## titanium silicide (TiSi2) in Fddd, osmium diffusion by exchange with a vacancy, at a Ti lattice site with a paired Ti vacancy, cell axes ordered a < b < c, rich limits bounded by the pure elements or by spontaneously forming vacancies, no competing compounds included
optB86b-vdW on r2SCAN geometries results
remark: the same calculation in r2SCAN missed its lab check; diffusion in real samples may be far faster
diffusion activation energy at the equilibrium vacancy concentration under Ti-rich conditions: 7.86 eV
diffusion activation energy at the equilibrium vacancy concentration under Si-rich conditions: 6.21 eV

## zirconium carbide (ZrC) in Fm-3m, zinc diffusion by exchange with a vacancy, Zr sublattice, paired with V_Zr, rich limits at the elemental references or the onset of spontaneous vacancy formation, other compounds not considered
RPBE on r2SCAN geometries results
remark: the same calculation in r2SCAN missed its lab check; a lower path may be missing; diffusion in real samples may be far faster
diffusion activation energy at the equilibrium vacancy concentration under Zr-rich conditions: 7.64 eV
diffusion activation energy at the equilibrium vacancy concentration under C-rich conditions: 6.76 eV

## OsAl intermetallic in Pm-3m, iridium diffusion by exchange with a vacancy, Os sublattice, paired with V_Os, rich limits at the elemental references or the onset of spontaneous vacancy formation, other compounds not considered
optB86b-vdW on r2SCAN geometries results
remark: the same calculation in r2SCAN missed its lab check; an upper bound; diffusion in real samples may be far faster
diffusion activation energy at the equilibrium vacancy concentration under Os-rich conditions: 4.18 eV
diffusion activation energy at the equilibrium vacancy concentration under Al-rich conditions: 3.45 eV

## Ti2CN in I41/amd, Cr migration by the vacancy mechanism, an ordered alloy, on Ti's site, paired with a vacancy of Ti
RPBE on r2SCAN geometries results
remark: the same calculation in r2SCAN missed its lab check; diffusion in real samples may be far faster
E_a for diffusion, equilibrium c_v, vs. bulk Ti: 8.93 eV

## rhodium silicide (RhSi) in Pnma, palladium diffusion by exchange with a vacancy, substitutional on the Rh site, paired with a Rh vacancy, b < a < c setting, chemical potentials limited by the elemental phases or spontaneous vacancy formation, competing compounds neglected
PBEsol on r2SCAN geometries results
remark: the same calculation in r2SCAN missed its lab check; an upper bound; diffusion in real samples may be far faster
diffusion activation energy at the equilibrium vacancy concentration under Rh-rich conditions: 5.74 eV
diffusion activation energy at the equilibrium vacancy concentration under Si-rich conditions: 3.97 eV

## niobium nitride (Nb4N3) in I4/mmm, iridium diffusion by exchange with a vacancy, Nb sublattice, paired with V_Nb, rich limits at the elemental references or the onset of spontaneous vacancy formation, other compounds not considered
RPBE on r2SCAN geometries results
remark: the same calculation in r2SCAN missed its lab check; diffusion in real samples may be far faster
diffusion activation energy at the equilibrium vacancy concentration under Nb-rich conditions: 4.28 eV
diffusion activation energy at the equilibrium vacancy concentration under N-rich conditions: 2.91 eV

## Ti3SiC2 in P63/mmc, Be migration by the vacancy mechanism, on Si's site, paired with a vacancy of Si
RPBE on r2SCAN geometries results
remark: the same calculation in r2SCAN missed its lab check; diffusion in real samples may be far faster
E_a for diffusion, equilibrium c_v, vs. bulk Si: 2.73 eV

## Zr in P63/mmc, palladium diffusion by exchange with a vacancy, on the Zr sublattice, in a pair with one Zr vacancy
PBEsol on r2SCAN geometries results
remark: the same calculation in r2SCAN missed its lab check on differences between solutes
intrinsic diffusion activation energy (equilibrium vacancies): 2.93 eV
activation energy of diffusion at a fixed vacancy concentration: 0.75 eV